DFT results

We ran PBEsol on a Ru substitutional on Nb in t-LaNbO₄ (1/8 substitution) and found that its net spin magnetization integrated over the cell is 1 μ_B and its maximum spin magnetic moment on a single atom is 0.479 μ_B.

We ran r2SCAN+rVV10 on a neutral Zr-on-Bi antisite (site 2 of 2) in rhombohedral CaBi₂ZrO₆ in R3, No. 146 (30-atom host supercell) and found that its net spin magnetization integrated over the cell is 1 μ_B.